Simulation summary

crystal & system & functional & remark & result \\
\hline
amorphous InGaZnO_x (In/Ga/Zn molar ratio 2/2/1) & Zn atom (neighbours O at 1.89, 1.93, 1.95 and 2.08 Å; nearest metal Zn at 3.10 Å; 2.47 Å from the defect) at interstitial H (charge +1; as a hydroxyl; nearest metals Zn at 2.5 Å, Zn at 2.6 Å, Ga at 2.7 Å, In at 2.7 Å and In at 2.9 Å) & DFT (r2SCAN) & such values missed their lab check; a learned potential made the glass & ⁶⁷Zn NQCC (C_Q) -22.2 MHz; EFG tensor asymmetry 0.83 \\
amorphous gallium-zinc oxide (1:1 Ga:Zn) & Zn atom (bonded to 4 O; 3.87 Å from the defect) at interstitial H (charge -1; as a hydroxyl; nearest metals Ga at 2.4 Å, Zn at 2.4 Å, Zn at 2.7 Å, Zn at 3.1 Å and Zn at 3.2 Å) & HSE06 on r²SCAN geometries & such values missed their lab check; a learned potential made the glass; metals trap two of the electrons, and in HSE06 such forms are almost never as stable as charge +1; includes a lasting rearrangement of the glass; the sign means little, as η is near 1 & ⁶⁷Zn NQCC (C_Q) -11.4 MHz \\
amorphous In-Ga-Zn oxide (In:Ga:Zn = 1:1:2) & Zn atom (neighbours O at 2.04, 2.05, 2.17, 2.27 and 2.39 Å; H at 1.82 Å; nearest metal In at 3.10 Å; 1.82 Å from the defect) at interstitial H (charge -1; as H on metal; nearest metals Zn at 1.8 Å, In at 1.9 Å, Zn at 2.9 Å, Ga at 3.0 Å and Zn at 3.2 Å) & DFT (r2SCAN) & such values missed their lab check; a learned potential made the glass; usually not the lowest form at this charge; the sign means little, as η is near 1 & ⁶⁷Zn NQCC (C_Q) -11.4 MHz; EFG tensor asymmetry 0.90 \\
InGaZnO₄ in the amorphous state & Zn atom (bonded to 4 O; 3.83 Å from the defect) at an O vacancy holding one H (charge +1; as H on metal; the missing O was bonded to 1 In and 2 Zn; nearest metals Zn at 2.0 Å, In at 2.1 Å, Zn at 2.3 Å, Ga at 2.8 Å and Ga at 3.0 Å) & HSE06 on r²SCAN geometries & such values missed their lab check; a learned potential made the glass & ⁶⁷Zn NQCC (C_Q) 23.7 MHz \\
amorphous InGaZnO_x (In/Ga/Zn molar ratio 2/3/1) & Zn atom (bonded to 3 O; to 4 O without the defect; 2.48 Å from the defect) at an O vacancy holding one H (charge +1; as H on metal; the missing O was bonded to 2 In, 1 Ga and 1 Zn; nearest metals Ga at 1.8 Å, In at 2.1 Å, Zn at 2.5 Å, In at 2.5 Å and In at 3.6 Å) & DFT (r2SCAN) & such values missed their lab check; a learned potential made the glass & ⁶⁷Zn NQCC (C_Q) 50.6 MHz; EFG tensor asymmetry 0.42 \\
amorphous In-Ga-Zn oxide (In:Ga:Zn = 2:1:2) & Zn atom (bonded to 3 O and 1 H; to 4 O without the defect; 1.72 Å from the defect) at an O vacancy holding two H (charge 0; as two H on metals; the missing O was bonded to 1 In, 1 Ga and 2 Zn; nearest metals Zn at 2.0 Å, Zn at 2.0 Å, Ga at 2.5 Å, In at 2.8 Å and Zn at 3.1 Å) & LAK on r²SCAN geometries & such values missed their lab check; a learned potential made the glass; includes a lasting rearrangement of the glass & ⁶⁷Zn NQCC (C_Q) -14.7 MHz \\
amorphous InGaZnO_x (In/Ga/Zn molar ratio 1/3/6) & Zn atom (bonded to 5 O; 3.72 Å from the defect) at an O vacancy holding two H (charge 0; as two H on metals; the missing O was bonded to 1 Ga and 3 Zn; nearest metals Ga at 1.9 Å, Zn at 2.0 Å, Zn at 2.0 Å, Zn at 2.3 Å and Ga at 3.4 Å) & LAK on r²SCAN geometries & such values missed their lab check; a learned potential made the glass & ⁶⁷Zn NQCC (C_Q) 12.0 MHz \\
amorphous InGaZnO_x (In/Ga/Zn molar ratio 4/2/3) & Zn atom (bonded to 4 O at 1.93 to 2.02 Å), melt-quench model no. 6, without defects & DFT (r2SCAN) & such values missed their lab check; a learned potential made the glass; the sign means little, as η is near 1 & ⁶⁷Zn NQCC (C_Q) -13.9 MHz; EFG tensor asymmetry 0.95 \\
amorphous InGaZnO_x (In/Ga/Zn molar ratio 3/1/2) & Zn atom (bonded to 5 O at 2.00 to 2.26 Å), melt-quench model no. 5, without defects & DFT (r2SCAN) & such values missed their lab check; a learned potential made the glass & ⁶⁷Zn NQCC (C_Q) -8.2 MHz; EFG tensor asymmetry 0.39 \\
amorphous indium-zinc oxide (1:2 In:Zn) & Zn atom (bonded to 4 O; 2.98 Å from the defect) (the lower in coupling of 2 such) at an O vacancy (charge 0; the missing O was bonded to 2 In and 2 Zn; nearest metals In at 1.5 Å, Zn at 1.9 Å, In at 2.6 Å, Zn at 3.0 Å and Zn at 3.0 Å) & LAK on r²SCAN geometries & such values missed their lab check; a learned potential made the glass & ⁶⁷Zn NQCC (C_Q) 17.3 MHz \\
amorphous indium-zinc oxide (1:3 In:Zn) & Zn atom (bonded to 4 O; 3.81 Å from the defect) at interstitial H (charge -1; as H on metal; nearest metals Zn at 1.7 Å, Zn at 1.7 Å, Zn at 2.6 Å, Zn at 2.6 Å and Zn at 2.7 Å) & DFT (r2SCAN) & such values missed their lab check; a learned potential made the glass; usually not the lowest form at this charge & ⁶⁷Zn NQCC (C_Q) 21.7 MHz; EFG tensor asymmetry 0.79 \\
amorphous indium-zinc oxide (1:1 In:Zn) & Zn atom (bonded to 4 O; 2.64 Å from the defect) at interstitial H (charge +1; as a hydroxyl; nearest metals Zn at 2.4 Å, In at 2.5 Å, Zn at 2.6 Å, In at 2.7 Å and Zn at 2.7 Å) & LAK on r²SCAN geometries & such values missed their lab check; a learned potential made the glass; includes a lasting rearrangement of the glass & ⁶⁷Zn NQCC (C_Q) 19.2 MHz \\
amorphous gallium-zinc oxide (1:2 Ga:Zn) & Zn atom (bonded to 4 O; 3.27 Å from the defect) at an O vacancy holding one H (charge +1; as H on metal; the missing O was bonded to 4 Zn; nearest metals Zn at 1.8 Å, Zn at 2.0 Å, Zn at 2.5 Å, Zn at 3.0 Å and Ga at 3.0 Å) & LAK on r²SCAN geometries & such values missed their lab check; a learned potential made the glass & ⁶⁷Zn NQCC (C_Q) 28.5 MHz \\
amorphous InGaZnO_x (In/Ga/Zn molar ratio 3/2/1) & Zn atom (bonded to 5 O at 1.97 to 2.47 Å), melt-quench model no. 2, without defects & r²SCAN with semicore states & such values missed their lab check; a learned potential made the glass & ⁶⁷Zn NQCC (C_Q) 14.7 MHz \\
amorphous InGaZnO_x (In/Ga/Zn molar ratio 5/1/3) & Zn atom (bonded to 4 O at 1.92 to 2.01 Å), melt-quench model no. 1, without defects & r²SCAN with semicore states & such values missed their lab check; a learned potential made the glass; the sign means little, as η is near 1 & ⁶⁷Zn NQCC (C_Q) 16.7 MHz \\
amorphous InGaZnO_x (In/Ga/Zn molar ratio 5/1/6) & Zn atom (neighbours O at 1.85, 1.96, 1.98 and 2.33 Å; nearest metal In at 2.70 Å; 2.7 Å from the defect) at an O vacancy (charge +2; the missing O was bonded to 3 In and 1 Zn; nearest metals In at 2.4 Å, In at 2.5 Å, Zn at 2.7 Å, In at 2.9 Å and Zn at 3.1 Å) & HSE06 on r²SCAN geometries & such values missed their lab check; a learned potential made the glass & ⁶⁷Zn NQCC (C_Q) 40.8 MHz; EFG tensor asymmetry 0.56 \\